Calculated properties

Task: estimate the DFT (PBEsol) result for C3Hf2Ta2 (space group C2/m, #12).
Answer: average volume per atom 13 A^3/atom

Q: What does DFT (PBEsol) give for AgAu9Cu2 (space group Cmmm, #65)?
A: The crystal density is 17.28 g/cm3, the mean nearest-neighbour distance is 2.753 Å, the a is 3.974 Å, the cell length b is 12.18 Å, the c-axis length is 7.975 Å and the average distance between Cu and its 12 nearest neighbours is 2.769 Å.

Q: What does AM05 give for the AgPdSc2(110) surface (space group Fm-3m, #225) (4.7 Å film)?
A: The N(E) within ~0.2 eV of EF is 0.917 states/eV per atom.

Q: What does HSE06 hybrid DFT give for the AgMg4PdPt2(11-20) surface (space group R-3m, #166) (9.0 Å film)?
A: The N(E) within ~0.2 eV of EF is 0.318 states/eV per atom.

Q: What does r2SCAN meta-GGA give for the RhRu4Ti5(110) surface (space group P4/mmm, #123) (8.6 Å film)?
A: The mean nearest-neighbour distance is 2.573 Å, the z_max − z_min of the slab's atomic positions is 6.640 Å and the separation of the closest pair of atoms is 2.478 Å.

Task: estimate the DFT (PBEsol) result for MnO6Sr2Zr (space group Fm-3m, #225) (remark: not the ground state).
Answer: polycrystalline shear modulus in the Voigt-Reuss-Hill approximation 103.8 GPa, Hill-averaged Young's modulus 261.3 GPa, single-crystal elastic constant C11 356.5 GPa, single-crystal elastic constant C12 91.62 GPa, single-crystal elastic constant C44 88.19 GPa and highest spin magnetic moment among all atomic sites 2.459 μB

Task: estimate the r2SCAN+rVV10 result for Ga substituting for Zn in Mg3Sc2Au2Zn (space group P-4m2) (1 in 4).
Answer: N(E) within ~0.4 eV of EF 0.428 states/eV per atom

Q: What does DFT (PBEsol) give for Ga substituting for Pt (11-fold site) in GePt2 (space group P31m, #157) (1 in 18)?
A: The substitutional energy is 0.1 eV.

Measurements on S2Sn (P-3m1) find an ionisation energy of 6.44 eV (single crystal, 300 K, slight surface contamination, possible band bending, XPS).
Q: What does PBEsol+D3 give for a free-standing 2D crystal of 1T-S2Sn (3 layers)?
A: The E_vac − E_VBM is 6.4 eV.

Q: What does r2SCAN meta-GGA give for the (11-20) surface of Nb2W3Mo4 (space group P-3m1) (4.5 Å film)?
A: The N(E) within ~0.2 eV of EF is 0.868 states/eV per atom.

Task: estimate the MACE-MPA-0 (machine-learned potential) result for Co2Pt6Cu5Ni3 (space group C2) (remark: doubtful: the cell and its end members may not have kept one structure).
Answer: E_mix (ref. CoPt3Ni4 and CoPt3Cu4, both Imm2) 1.113 meV atom⁻¹

Task: estimate the WC result for Ca2O4SrZn (space group Cmcm, #63).
Answer: calculated largest gap near EF 2.950 eV and calculated gap between the highest occupied and lowest unoccupied levels 2.950 eV

Task: estimate the DFT-LDA result for a neutral Si antisite on the Ni site in Ni2SiSr (space group Pmmn, #59) (32-atom cell, from the pure elements) (remark: doubtful: it includes the strain energy of another functional's geometry).
Answer: defect formation enthalpy ΔHf 0.1 eV

Q: What does r2SCAN+D3(BJ) give for a neutral S vacancy defect (site 3 of 7) in ordered Hf0.75Ti0.25S1.75Se0.25 (space group Cm, #8) (36-atom cell)?
A: The mean radial displacement of the defect's first coordination shell (positive outward) is 0.358 Å and the maximum atomic displacement in the host lattice is 0.406 Å.

Task: estimate the PBEsol+DMFT result for a neutral Cr vacancy defect (site 3 of 5) in Cr5N4NbTa2 (space group P4mm, #99) (48-atom cell).
Answer: max. long-lived d moment (PM state) 2.727 μB and largest unscreened (instantaneous) d-shell local moment 3.090 μB

Q: What does HSEsol give for the B6MgSc2(10-10) surface (space group P6/mmm, #191) (4.7 Å film)?
A: The calculated band-gap energy is 0.0 eV.

Task: estimate the SevenNet-l3i5 (machine-learned potential) result for Co2FePd2Pt (space group Cm, #8).
Answer: average volume per atom 14 A^3/atom

Q: What does MACE-MPA-0 (machine-learned potential) give for Fe6Ge6Mn (space group P6/mmm, #191) (remark: without LO-TO splitting)?
A: The highest phonon wavenumber at q = 0 (without LO–TO splitting) is 321 cm-1.

Q: What does r2SCAN meta-GGA give for ordered YSc0.5Al0.5N2 (space group I-4, #82)?
A: The a is 5.004 Å and the c-axis length is 9.599 Å.

Q: What does HSE06 hybrid DFT give for the β-C2CuRb(110) surface (6.3 Å film)?
A: The specific surface energy is 0.1 J m⁻².

Q: What does r2SCAN meta-GGA give for a neutral Co vacancy defect (12-fold site) in B2Co9Si4 (space group I-42m, #121) (30-atom cell)?
A: The maximum atomic displacement in the host lattice is 0.198 Å.

Q: What does MS0 give for Cl substituting for N in CaNRh (space group P4/mmm, #123) (1 in 8) (remark: doubtful: it includes the strain energy of another functional's geometry)?
A: The substitutional energy is 1.0 eV.

Task: estimate the SG4 result for the (110) surface of CaMg2Y3 (space group P4/mmm) (7.9 Å film).
Answer: WF 3.2 eV

Task: estimate the r2SCAN meta-GGA result for FeHf2LiO6 (space group R3, #146).
Answer: calculated band-gap energy 2.0 eV

Q: What does HISS give for the ordered MgSe0.5Te0.5(110) surface (space group I-42d, #122) (8.8 Å film)?
A: The electron affinity χ is 3.0 eV.

Q: What does DFT (PBEsol) give for the (10-10) surface of Zr8NO2 (space group P-3m1) (5.8 Å film)?
A: The specific surface energy is 1.6 J m⁻².

Q: What does r2SCAN meta-GGA give for Rb substituting for K in AgCl3K (space group C2/c, #15) (1 in 6)?
A: The a is 15.71 Å, the cell length b is 4.322 Å, the c-axis length is 9.863 Å, the ⟨dNN⟩ (dopant site, 8-fold coordination) is 3.375 Å and the atomic volume change ΔΩ/Ω0 is 0.924 %.

Task: estimate the N12 result for La2Zn2In (space group P4/mbm).
Answer: N(E) within ~0.2 eV of EF 0.962 states/eV per atom

Q: What does HSE06 hybrid DFT give for Co4Ir3 (space group Imm2, #44) (remark: not the ground state)?
A: The N(E) within ~0.4 eV of EF is 0.540 states/eV per atom, the spin polarization around the Fermi energy is -18.61 % and the highest spin magnetic moment among all atomic sites is 2.216 μB.

Task: estimate the PET-OMAD-S (machine-learned potential) result for MoSiTi (space group Pnma, #62).
Answer: bulk modulus 180 GPa

Q: What does DFT-LDA give for Sn substituting for Al (next to 7 Ag and 5 Al) in Ag5Al7 (space group Cmmm) (14.3% Sn)?
A: The N(E) within ~0.4 eV of EF is 0.299 states/eV per atom.

Task: estimate the r2SCAN+D3(BJ)-ATM result for Se substituting for P (site 1 of 3) in In3Ga2P5 (space group C2) (1 in 15).
Answer: substitutional energy 0.7 eV